Computed values

Compound	Space group	Theory	Mean density of states in a window of roughly ±0.2 eV centred on EF [states/eV per atom]	Degree of spin polarisation around EF [%]	max. atomic spin moment ms [μ_B]
Al3Ga2MnY3	P-62m, hexagonal	PBEsol	0.545	-48.74	2.643